DFT results

TiCrN2 [R-3m] was studied in PET-OMat-S (machine-learned potential), where its ΔE vs. P4/mmm order equals -12.92 meV per atom. Cl3HRb4 [No. 74] was studied in MS2 (remark: doubtful: it includes the strain energy of another functional's geometry), where its ΔE vs. P4/mmm order equals -1.671 meV per atom. Within PET-OMAD-S (machine-learned potential), CNNb2 [No. 227] is found to have a ΔE vs. P4/mmm order of -56.17 meV per atom. Mg4SSeTe2 [No. 44] was studied in PBEsol (remark: doubtful: it includes the strain energy of another functional's geometry), where its ΔE vs. P4/mmm order equals -21.33 meV per atom. CsSnI2Br [Imma] (Imma order) was studied in PBEsol, where its ΔE vs. P4/mmm order equals 2.351 meV per atom. TeSe [I4/mmm] was studied in BLYP (remark: doubtful: it includes the strain energy of another functional's geometry), where its ΔE vs. P4/mmm order equals -13.55 meV per atom. Within PBE, Hf2NiRu [No. 65] (remark: doubtful) is found to have a ΔE vs. P4/mmm order of 4.002 meV per atom. CdMgO4Zn2 [No. 44] was studied in PBE+D3 (remark: doubtful: the cells may differ in a second way, such as a distortion that only some of them made, so their differences needn't come from the stated change), where its ΔE vs. P4/mmm order equals -1.446 meV per atom.